Compound & Symmetry & Case & Method & E_ads^RPA(CO) [eV] \\
\hline
Ir-Ti-Al compound Ir2TiAl & P4/mmm & (111) surface, sites: 2 & RPA, on RPBE's structures & -1.33 \\
BaAg2SiO4(010) surface & I222 & sites: 1 & the study of adsorption in the RPA (on RPBE's orbitals and r2SCAN's structures) & -0.23 \\